Simulation summary

## C₂H₆Cl₅SeTa in No. 36, +3.38% [001]/[100] shear strain
r2SCAN+D3(BJ) results
direction-averaged hole mass mh (harmonic mean): 4.075 m_0
E_strain: -0.125 meV per atom
stress in shear: 0.014 GPa

## K₂MgZrSe₃S in No. 1
r²SCAN results
direction-averaged hole mass mh (harmonic mean): 0.712 m_0
E − E(Pm ordering): 4.410 meV per atom

## Cd2HgZnTe4 in Cm
AK13 results
direction-averaged hole mass mh (harmonic mean): 0.287 m_0

## K₅AuBi₂ in No. 166
PBEsol results
remark: doubtful
direction-averaged hole mass mh (harmonic mean): 0.672 m_0

## Ta2Co2AlP in I-42d
r²SCAN results
direction-averaged hole mass mh (harmonic mean): 0.438 m_0

## antifluorite dimagnesium carbide
PBEsol results
remark: doubtful
direction-averaged hole mass mh (harmonic mean): 0.339 m_0

## Cu2InAlS2Se2 in P1, at 1.5 GPa
PBEsol results
direction-averaged hole mass mh (harmonic mean): 0.390 m_0

## BaLiBi in No. 194
PBEsol results
direction-averaged hole mass mh (harmonic mean): 0.107 m_0

## ordered W₀.₅Mo₀.₅O₃ in No. 160
r²SCAN results
remark: doubtful
direction-averaged hole mass mh (harmonic mean): 1.678 m_0

## calcium metaborate (CaB₂O₄) in No. 87
r²SCAN results
direction-averaged hole mass mh (harmonic mean): 1.808 m_0

## BaSiO3 in R-3m, -0.75% biaxial strain in the (0001) plane
PBEsol results
direction-averaged hole mass mh (harmonic mean): 1.897 m_0
E_strain: 1.754 meV per atom
mean in-plane normal stress in the tension-positive convention: -2.810 GPa

## Ca₂AlTaO₆ in No. 225
PBEsol results
remark: doubtful
direction-averaged hole mass mh (harmonic mean): 1.116 m_0

## selenium dioxide (SeO₂) in No. 26
rev-vdW-DF2 results
remark: doubtful: it relaxed to a cell whose proportions differ from the given one's by over 8%
direction-averaged hole mass mh (harmonic mean): 2.689 m_0
median optical transition energy: 6.246 eV

## CsTlLi₂Br₄ in No. 121
SOGGA results
direction-averaged hole mass mh (harmonic mean): 1.478 m_0
modulus of rigidity (Hill average): 6.72 GPa
aggregate Young's modulus Y (VRH): 17.60 GPa
ν (Hill average): 0.310
longitudinal wave velocity of the polycrystalline aggregate: 2.369 km s⁻¹

## ordered Ba₀.₇₅Sr₀.₂₅O in No. 38
LDA results
direction-averaged hole mass mh (harmonic mean): 2.146 m_0

## PtSnSe3 in C2/m, +5.4% shear strain between [100] and [010]
GLLB-SC results
direction-averaged hole mass mh (harmonic mean): 0.903 m_0